DFT results

Hf3Ti4TaN8 (R-3m)
functional: r²SCAN
bare Drude plasma energy: 7.03 eV
lowest plasmon excitation energy: 15.53 eV
plasmonic quality factor −ε$_{1}$/ε$_{2}$ at 633 nm: 3.6
total solar absorptance of an opaque surface: 18 %
daylight transmittance of a 10 nm film: 59 %
spectral width of the hyperbolic regime: 0.00 eV